{"compound": "(001) V₂MnK₂O₇ surface", "space_group": "P4̄2₁m, tetragonal", "method": "r2SCAN+U", "surface energy per unit area [J m⁻²]": 0.35}
{"compound": "(100) BiYRa₂O₆ surface", "space_group": "Fm3̄m, cubic", "method": "r2SCAN", "surface energy per unit area [J m⁻²]": 1.04}
{"compound": "(110) Mo₂W₆V₃ surface", "space_group": "C2/m, monoclinic", "method": "r2SCAN", "surface energy per unit area [J m⁻²]": 3.46}
{"compound": "cesium hexafluorohafnate (Cs₂HfF₆)", "space_group": "P3̄m1, trigonal", "system": "(011̄2) surface", "method": "r2SCAN", "surface energy per unit area [J m⁻²]": 0.18}
{"compound": "(111̄) WTiO₄ surface", "space_group": "P2₁/c, monoclinic", "method": "r2SCAN+rVV10", "surface energy per unit area [J m⁻²]": 1.85}
{"compound": "(111) Ru₃Ti₂Sc surface", "space_group": "P4/mmm, tetragonal", "method": "r2SCAN", "surface energy per unit area [J m⁻²]": 2.74}
{"compound": "(001) NiScHo surface", "space_group": "Pnma, orthorhombic", "system": "no spin", "method": "r2SCAN", "surface energy per unit area [J m⁻²]": 1.23}
{"compound": "Sn8Si4TeSe5S10", "space_group": "P1", "system": "(-111) surface", "method": "r2SCAN", "surface energy per unit area [J m⁻²]": 0.17}